Au1 Cu4 Zn5 (P4/mmm, no. 123)
functional: r²SCAN
mean atomic volume: 13 Å³/atom